Relaxed structures from a DFT study of Pd on Ge's site at the 90° Shockley partial in Ge (Fd-3m)

They can include metastable forms and reference structures, such as a clean host or a free molecule. Learned potentials proposed many of the starting structures, and made any amorphous part.

The defect in the dipole's cell (Ge575Pd, charge -1, net moment 1 μB), relaxed in r2SCAN:
576
Lattice="19.6782 -19.7375 0.0104 21.9969 19.7375 -0.0297 0 0 16.0607" pbc="T T T"
Ge 20.501 -16.856 0.01
Ge 22.782 -16.017 0.012
Ge 15.728 -13.571 0.007
Ge 22.694 -13.559 0.01
Ge 18.048 -12.741 0.011
Ge 24.973 -12.691 0.009
Ge 11.004 -10.307 0.013
Ge 18.021 -10.273 0.01
Ge 24.949 -10.248 0.008
Ge 20.343 -9.452 0.01
Ge 20.378 -6.99 0.013
Ge 27.274 -6.989 0.004
Ge 15.734 -6.163 0.004
Ge 22.7 -6.163 0.011
Ge 29.578 -6.193 0.027
Ge 8.613 -6.146 0.007
Ge 15.839 -3.692 0.007
Ge 22.814 -3.706 0.015
Ge 29.607 -3.743 0.038
Ge 3.827 -2.878 0.016
Ge 18.214 -2.882 0.008
Ge 25.137 -2.871 0.003
Ge 18.531 -0.429 0.015
Ge 25.459 -0.423 0.006
Ge 1.123 0.414 0.021
Ge 20.868 0.412 -0.003
Ge 35.507 2.814 -0.012
Ge 7.672 2.917 -0.004
Ge 21.159 2.865 0.007
Ge 14.359 3.016 0.02
Ge 30.577 3.553 0.025
Ge 23.508 3.693 0.005
Ge 37.812 3.7 -0.014
Ge 16.663 3.76 0.007
Ge 30.637 6.062 0.008
Ge 16.723 6.196 0.008
Ge 23.613 6.156 0.003
Ge 32.985 6.921 -0.017
Ge 19.029 7.002 0.001
Ge 25.955 6.968 0.003
Ge 25.983 9.438 -0.003
Ge 12.158 9.456 -0.013
Ge 19.048 9.451 0
Ge 14.459 10.25 0.02
Ge 21.351 10.279 -0.008
Ge 28.316 10.256 0.005
Ge 14.429 12.682 0.047
Ge 21.314 12.737 -0.014
Ge 28.29 12.735 -0.008
Ge 16.715 13.505 -0.023
Ge 23.618 13.563 -0.016
Ge 23.521 16.024 -0.02
Ge 31.918 -3.009 0.146
Ge 3.49 -0.414 0.077
Ge 7.949 0.449 0.072
Ge 13.926 0.638 0.278
Ge 32.431 -0.659 0.655
Ge 11.606 0.647 1.308
Ge 34.759 -0.625 1.7
Ge 11.043 3 1.845
Ge 12.199 -6.085 1.943
Ge 12.237 -3.579 1.877
Ge 8.716 7.068 1.941
Ge 17.038 -16.856 2.01
Ge 19.333 -16.017 2.018
Ge 19.232 -13.559 2.015
Ge 26.124 -13.526 2.001
Ge 14.498 -12.801 2.013
Ge 21.535 -12.732 2.015
Ge 14.5 -10.303 2.008
Ge 21.504 -10.275 2.014
Ge 28.378 -10.248 1.987
Ge 16.84 -9.467 2.02
Ge 30.693 -9.5 2.007
Ge 9.837 -9.441 2.022
Ge 23.807 -9.438 2.017
Ge 30.686 -7.082 2.015
Ge 16.877 -6.986 2.025
Ge 23.837 -6.986 2.017
Ge 9.845 -6.93 2.01
Ge 19.222 -6.172 2.023
Ge 26.146 -6.164 2.012
Ge 5.033 -3.689 2.03
Ge 19.332 -3.705 2.029
Ge 26.238 -3.711 2.012
Ge 35.22 -3.011 1.996
Ge 21.68 -2.878 2.02
Ge 7.356 -2.827 2.042
Ge 14.683 -2.819 1.992
Ge 21.941 -0.42 2.023
Ge 28.727 -0.426 1.95
Ge 17.497 0.418 2.045
Ge 24.292 0.409 1.989
Ge 39.349 0.415 1.958
Ge 4.262 2.886 2.013
Ge 17.723 2.875 2.02
Ge 24.648 2.858 2.014
Ge 34.156 3.52 1.988
Ge 27.043 3.642 1.997
Ge 20.045 3.7 2.016
Ge 6.507 3.769 1.981
Ge 13.273 3.894 2.002
Ge 34.153 6.043 1.985
Ge 27.122 6.123 2.005
Ge 20.148 6.158 2.01
Ge 13.3 6.3 2.013
Ge 29.486 6.913 2.031
Ge 15.611 7.029 2.016
Ge 22.468 6.99 2.008
Ge 29.506 9.419 2.011
Ge 15.612 9.456 2.023
Ge 22.5 9.453 2.003
Ge 17.904 10.277 2.006
Ge 24.821 10.278 2.001
Ge 17.863 12.721 1.999
Ge 24.794 12.745 1.996
Ge 20.15 13.553 1.993
Ge 27.115 13.579 1.999
Ge 20.048 16.005 1.98
Ge 22.326 16.846 1.983
Ge 22.003 19.308 1.985
Ge 32.974 -6.29 2.097
Ge 32.964 -3.868 2.148
Ge 28.547 -2.897 2.053
Ge 15.182 -0.388 2.088
Ge 4.666 0.434 2.084
Ge 31.691 2.746 2.093
Ge 7.081 -0.356 2.196
Ge 31.041 0.345 2.379
Ge 11.745 -0.358 3.613
Ge 35.765 0.35 3.793
Ge 11.134 -2.767 3.912
Ge 38.176 -0.439 3.917
Ge 9.886 3.854 3.865
Ge 9.873 6.277 3.925
Ge 20.509 -16.852 4.025
Ge 22.788 -16.011 4.029
Ge 15.725 -13.586 4.015
Ge 22.689 -13.56 4.023
Ge 18.046 -12.752 4.021
Ge 24.977 -12.728 4.019
Ge 11.005 -10.308 4.024
Ge 18.022 -10.285 4.021
Ge 24.94 -10.284 4.019
Ge 20.344 -9.461 4.022
Ge 27.232 -9.465 4.003
Ge 13.334 -9.432 4.007
Ge 20.38 -6.999 4.024
Ge 27.234 -7.038 4.015
Ge 13.352 -6.927 3.986
Ge 29.545 -6.309 4.015
Ge 22.7 -6.166 4.024
Ge 8.683 -6.056 4.029
Ge 15.715 -6.133 4.03
Ge 29.567 -3.904 4.026
Ge 36.336 -3.771 4.028
Ge 15.792 -3.651 4.04
Ge 22.805 -3.709 4.025
Ge 8.671 -3.534 4.023
Ge 3.798 -2.888 4.026
Ge 18.187 -2.867 4.039
Ge 25.127 -2.886 4.02
Ge 3.469 -0.424 4.03
Ge 25.338 -0.427 4.015
Ge 1.139 0.423 3.997
Ge 27.653 0.375 3.966
Ge 28.15 2.808 4.044
Ge 35.483 2.82 3.964
Ge 14.296 2.904 3.986
Ge 21.162 2.869 4.027
Ge 7.62 3.016 4.016
Ge 16.611 3.703 4.023
Ge 23.509 3.701 4.018
Ge 37.804 3.682 3.98
Ge 16.702 6.156 4.021
Ge 23.619 6.167 4.015
Ge 32.994 6.918 4.004
Ge 19.011 6.978 4.016
Ge 25.963 6.984 4.006
Ge 12.162 7.067 4.019
Ge 19.038 9.43 4.009
Ge 12.155 9.485 4.026
Ge 25.999 9.462 4.006
Ge 14.47 10.237 4.039
Ge 21.341 10.267 4.011
Ge 28.339 10.295 4.008
Ge 21.305 12.725 4.003
Ge 28.337 12.792 4.001
Ge 16.72 13.523 4.016
Ge 23.607 13.553 4
Ge 23.501 16.011 3.991
Ge 18.903 16.846 3.988
Ge 18.491 -0.413 4.103
Ge 14.042 0.442 4.071
Ge 20.855 0.415 4.06
Ge 30.599 3.564 4.134
Ge 30.64 6.072 4.072
Ge 14.453 12.657 4.068
Ge 31.799 -3.013 4.16
Ge 8.048 0.627 4.3
Ge 31.227 -0.658 4.675
Ge 10.359 0.638 5.344
Ge 28.924 -0.647 5.757
Ge 34.905 -0.451 5.914
Ge 39.349 0.409 5.927
Ge 10.921 2.98 5.874
Ge 17.015 -16.865 6.023
Ge 19.318 -16.029 6.031
Ge 19.223 -13.568 6.032
Ge 26.122 -13.511 6.042
Ge 14.551 -12.744 6.023
Ge 21.528 -12.742 6.033
Ge 14.528 -10.265 6.012
Ge 21.494 -10.285 6.033
Ge 28.385 -10.258 6.006
Ge 23.798 -9.456 6.027
Ge 30.686 -9.463 6.04
Ge 9.837 -9.445 6.033
Ge 16.861 -9.448 6.027
Ge 16.895 -6.978 6.026
Ge 23.821 -7.008 6.032
Ge 30.681 -7.042 6.047
Ge 9.845 -6.939 6.032
Ge 19.237 -6.168 6.031
Ge 26.127 -6.202 6.026
Ge 12.194 -6.092 6.011
Ge 26.188 -3.765 6.032
Ge 5.014 -3.71 6.024
Ge 19.35 -3.706 6.034
Ge 12.225 -3.589 5.989
Ge 28.493 -3.025 6.013
Ge 21.698 -2.875 6.037
Ge 35.171 -2.922 6.011
Ge 7.316 -2.823 6.018
Ge 24.317 0.42 6.044
Ge 4.266 2.899 6.027
Ge 17.708 2.869 6.038
Ge 24.635 2.874 6.033
Ge 13.233 3.738 6.003
Ge 20.04 3.694 6.033
Ge 27.007 3.688 6.03
Ge 34.311 3.66 6.012
Ge 6.517 3.792 6.044
Ge 34.229 6.138 6.006
Ge 13.268 6.184 6.011
Ge 20.144 6.156 6.027
Ge 27.107 6.157 6.024
Ge 8.732 7.047 5.96
Ge 15.577 6.979 6.029
Ge 22.468 6.982 6.025
Ge 29.463 6.964 6.044
Ge 15.598 9.416 6.04
Ge 22.498 9.445 6.018
Ge 29.496 9.452 6.024
Ge 17.897 10.243 6.017
Ge 24.819 10.269 6.014
Ge 17.871 12.686 6.008
Ge 24.787 12.735 6.007
Ge 20.149 13.553 6.008
Ge 27.106 13.561 6.008
Ge 20.061 16.012 5.999
Ge 22.341 16.851 6.001
Ge 22.036 19.318 5.973
Ge 32.982 -6.274 6.076
Ge 32.956 -3.852 6.116
Ge 14.639 -2.817 6.075
Ge 6.799 -0.385 6.128
Ge 21.985 -0.422 6.052
Ge 4.494 0.431 6.064
Ge 17.328 0.424 6.117
Ge 31.987 2.795 6.118
Ge 14.899 -0.349 6.215
Ge 32.624 0.378 6.366
Ge 10.227 -0.39 7.623
Ge 10.852 -2.803 7.918
Ge 27.956 0.341 7.856
Ge 36.041 0.379 7.898
Ge 9.888 3.841 7.915
Ge 20.5 -16.856 8.042
Ge 22.782 -16.018 8.043
Ge 15.735 -13.565 8.038
Ge 22.694 -13.559 8.041
Ge 18.053 -12.736 8.042
Ge 24.973 -12.692 8.04
Ge 11.01 -10.296 8.042
Ge 18.025 -10.268 8.041
Ge 24.949 -10.249 8.039
Ge 13.347 -9.454 8.023
Ge 20.347 -9.448 8.041
Ge 27.25 -9.43 8.014
Ge 13.382 -6.965 8.002
Ge 20.382 -6.985 8.045
Ge 27.272 -6.99 8.034
Ge 15.738 -6.159 8.037
Ge 22.707 -6.159 8.043
Ge 8.612 -6.144 8.037
Ge 36.329 -3.8 7.991
Ge 8.528 -3.668 8.027
Ge 15.844 -3.689 8.041
Ge 22.82 -3.697 8.049
Ge 3.827 -2.877 8.048
Ge 18.22 -2.879 8.046
Ge 25.154 -2.874 8.044
Ge 25.536 -0.428 7.979
Ge 38.342 -0.437 7.969
Ge 28.209 2.81 7.99
Ge 35.525 2.819 8.02
Ge 7.671 2.917 8.027
Ge 21.162 2.866 8.045
Ge 23.51 3.694 8.048
Ge 37.825 3.705 8.017
Ge 16.661 3.761 8.041
Ge 30.649 6.092 8.031
Ge 16.722 6.196 8.041
Ge 23.614 6.158 8.037
Ge 9.864 6.263 7.97
Ge 32.999 6.936 8.012
Ge 12.163 7.036 8.012
Ge 19.027 7.004 8.034
Ge 25.953 6.975 8.035
Ge 25.981 9.445 8.028
Ge 12.158 9.457 8.021
Ge 19.047 9.452 8.031
Ge 14.463 10.24 8.045
Ge 21.351 10.281 8.025
Ge 28.315 10.26 8.035
Ge 21.314 12.738 8.018
Ge 28.289 12.739 8.022
Ge 16.722 13.502 8.005
Ge 23.618 13.565 8.017
Ge 23.521 16.025 8.014
Ge 18.898 16.833 8.001
Ge 29.58 -6.192 8.051
Ge 29.613 -3.747 8.062
Ge 3.488 -0.414 8.11
Ge 18.544 -0.428 8.06
Ge 1.12 0.414 8.058
Ge 7.946 0.449 8.102
Ge 20.889 0.412 8.056
Ge 14.357 3.016 8.053
Ge 30.621 3.591 8.051
Ge 14.439 12.667 8.068
Ge 31.928 -3.002 8.155
Ge 13.923 0.638 8.312
Ge 32.502 -0.655 8.622
Ge 11.603 0.648 9.34
Ge 34.787 -0.642 9.715
Ge 12.237 -3.578 9.907
Ge 11.041 3.001 9.876
Ge 17.039 -16.855 10.047
Ge 19.233 -13.557 10.048
Ge 26.123 -13.525 10.032
Ge 14.506 -12.793 10.044
Ge 21.536 -12.73 10.047
Ge 14.506 -10.296 10.039
Ge 21.507 -10.271 10.046
Ge 28.377 -10.245 10.019
Ge 30.689 -9.49 10.037
Ge 23.81 -9.432 10.048
Ge 30.68 -7.07 10.047
Ge 9.846 -6.927 10.04
Ge 26.155 -6.155 10.044
Ge 12.2 -6.083 9.974
Ge 35.228 -3.028 10.016
Ge 14.683 -2.818 10.023
Ge 28.829 -0.421 9.992
Ge 24.432 0.396 10.037
Ge 39.351 0.416 10.011
Ge 4.262 2.887 10.044
Ge 24.68 2.856 10.042
Ge 34.174 3.536 10.016
Ge 27.07 3.639 10.036
Ge 6.507 3.77 10.012
Ge 13.271 3.896 10.032
Ge 27.133 6.125 10.029
Ge 34.163 6.057 10.015
Ge 20.148 6.16 10.042
Ge 13.298 6.302 10.045
Ge 15.609 7.031 10.047
Ge 22.469 6.991 10.041
Ge 8.715 7.07 9.972
Ge 29.509 9.426 10.039
Ge 22.5 9.454 10.035
Ge 17.903 10.278 10.038
Ge 24.822 10.278 10.034
Ge 17.863 12.722 10.031
Ge 24.794 12.746 10.029
Ge 20.15 13.555 10.026
Ge 27.115 13.579 10.031
Ge 20.048 16.006 10.014
Ge 22.326 16.847 10.018
Ge 22.004 19.309 10.029
Ge 19.334 -16.016 10.051
Ge 16.845 -9.461 10.051
Ge 9.84 -9.437 10.052
Ge 16.885 -6.981 10.057
Ge 23.846 -6.979 10.05
Ge 32.979 -6.309 10.108
Ge 19.232 -6.167 10.056
Ge 32.976 -3.897 10.145
Ge 5.032 -3.689 10.062
Ge 19.349 -3.699 10.064
Ge 26.262 -3.698 10.057
Ge 21.704 -2.871 10.062
Ge 28.579 -2.89 10.084
Ge 7.355 -2.827 10.073
Ge 15.181 -0.387 10.12
Ge 22.028 -0.419 10.058
Ge 4.665 0.435 10.117
Ge 17.496 0.42 10.079
Ge 31.72 2.776 10.116
Ge 17.723 2.877 10.052
Ge 20.045 3.702 10.051
Ge 29.494 6.923 10.06
Ge 15.611 9.458 10.055
Ge 7.081 -0.356 10.227
Ge 31.151 0.364 10.328
Ge 11.742 -0.358 11.643
Ge 35.716 0.339 11.84
Ge 11.132 -2.767 11.942
Ge 9.885 3.855 11.896
Ge 15.722 -13.588 12.048
Ge 27.232 -9.456 12.035
Ge 13.337 -9.428 12.038
Ge 13.355 -6.923 12.016
Ge 38.145 -0.441 11.958
Ge 1.14 0.423 12.036
Ge 35.471 2.815 12.003
Ge 14.295 2.906 12.016
Ge 7.62 3.017 12.046
Ge 23.525 3.692 12.046
Ge 37.796 3.678 12.014
Ge 23.626 6.16 12.042
Ge 9.872 6.278 11.955
Ge 33.001 6.928 12.034
Ge 19.01 6.98 12.047
Ge 25.972 6.973 12.036
Ge 12.159 7.072 12.048
Ge 19.037 9.432 12.041
Ge 26.003 9.454 12.035
Ge 21.34 10.268 12.042
Ge 28.342 10.291 12.041
Ge 21.304 12.726 12.035
Ge 28.338 12.789 12.033
Ge 16.715 13.519 12.048
Ge 23.606 13.552 12.033
Ge 23.5 16.01 12.025
Ge 18.894 16.847 12.02
Ge 20.509 -16.851 12.058
Ge 22.788 -16.009 12.061
Ge 22.69 -13.558 12.055
Ge 18.044 -12.752 12.053
Ge 24.977 -12.724 12.05
Ge 11.01 -10.302 12.054
Ge 18.025 -10.284 12.053
Ge 24.942 -10.279 12.051
Ge 20.348 -9.457 12.054
Ge 20.391 -6.994 12.057
Ge 27.238 -7.027 12.053
Ge 29.539 -6.279 12.05
Ge 22.713 -6.157 12.059
Ge 8.683 -6.058 12.06
Ge 15.718 -6.131 12.06
Ge 29.575 -3.866 12.09
Ge 36.329 -3.776 12.06
Ge 22.84 -3.699 12.064
Ge 15.796 -3.649 12.069
Ge 8.671 -3.535 12.053
Ge 31.841 -3.042 12.143
Ge 3.797 -2.888 12.058
Ge 18.193 -2.865 12.068
Ge 25.172 -2.871 12.077
Ge 3.469 -0.424 12.065
Ge 18.51 -0.412 12.124
Ge 25.511 -0.425 12.089
Ge 27.895 0.348 12.112
Ge 14.037 0.443 12.099
Ge 20.886 0.412 12.076
Ge 28.202 2.815 12.084
Ge 21.174 2.868 12.052
Ge 16.608 3.707 12.054
Ge 30.652 6.084 12.098
Ge 16.7 6.161 12.053
Ge 12.151 9.491 12.055
Ge 14.466 10.241 12.07
Ge 14.445 12.662 12.099
Ge 30.62 3.585 12.161
Ge 8.049 0.628 12.331
Ge 31.165 -0.726 12.543
Ge 10.359 0.639 13.375
Ge 34.796 -0.474 13.949
Ge 10.921 2.981 13.904
Ge 14.525 -10.27 14.043
Ge 28.384 -10.256 14.036
Ge 12.193 -6.093 14.041
Ge 12.224 -3.59 14.018
Ge 35.159 -2.93 14.044
Ge 7.317 -2.824 14.049
Pd 29.203 -0.48 13.959
Ge 39.332 0.406 13.96
Ge 34.282 3.646 14.047
Ge 13.233 3.741 14.032
Ge 34.218 6.127 14.038
Ge 13.267 6.186 14.039
Ge 8.731 7.048 13.99
Ge 22.5 9.442 14.046
Ge 17.895 10.245 14.049
Ge 24.822 10.263 14.044
Ge 17.866 12.688 14.041
Ge 24.789 12.73 14.037
Ge 20.145 13.554 14.039
Ge 27.107 13.559 14.039
Ge 20.053 16.012 14.031
Ge 22.334 16.851 14.032
Ge 22.025 19.317 14.005
Ge 17.01 -16.866 14.055
Ge 19.315 -16.029 14.062
Ge 19.223 -13.567 14.063
Ge 26.122 -13.51 14.072
Ge 14.542 -12.751 14.054
Ge 21.529 -12.737 14.064
Ge 21.501 -10.277 14.064
Ge 16.859 -9.451 14.057
Ge 30.682 -9.459 14.07
Ge 9.837 -9.448 14.064
Ge 23.807 -9.44 14.058
Ge 16.895 -6.98 14.056
Ge 23.843 -6.986 14.066
Ge 30.67 -7.037 14.076
Ge 9.845 -6.941 14.063
Ge 32.971 -6.27 14.111
Ge 19.238 -6.168 14.06
Ge 26.153 -6.156 14.063
Ge 32.943 -3.85 14.149
Ge 5.014 -3.712 14.055
Ge 19.353 -3.706 14.061
Ge 26.29 -3.704 14.082
Ge 21.702 -2.874 14.063
Ge 14.637 -2.817 14.102
Ge 28.584 -2.839 14.076
Ge 22.005 -0.422 14.069
Ge 4.498 0.431 14.095
Ge 17.327 0.425 14.132
Ge 24.346 0.407 14.064
Ge 4.268 2.899 14.057
Ge 17.71 2.869 14.063
Ge 24.65 2.863 14.06
Ge 20.043 3.693 14.056
Ge 27.025 3.67 14.069
Ge 6.518 3.793 14.074
Ge 27.114 6.142 14.056
Ge 20.146 6.155 14.053
Ge 15.575 6.985 14.061
Ge 22.472 6.979 14.05
Ge 29.466 6.954 14.077
Ge 15.594 9.425 14.074
Ge 29.498 9.444 14.056
Ge 6.802 -0.386 14.159
Ge 14.899 -0.349 14.237
Ge 31.954 2.772 14.153
Ge 32.446 0.324 14.402
Ge 10.229 -0.391 15.654
Ge 27.847 0.25 15.841
Ge 10.853 -2.804 15.948
Ge 35.981 0.372 15.91
Ge 9.889 3.841 15.945
Ge 27.25 -9.43 16.045
Ge 13.378 -6.971 16.031
Ge 36.315 -3.797 16.03
Ge 38.301 -0.442 15.991
Ge 28.165 2.735 16.041
Ge 9.865 6.263 15.999
Ge 12.164 7.035 16.042
Ge 18.887 16.831 16.033
Ge 13.341 -9.461 16.053
Ge 8.529 -3.669 16.058
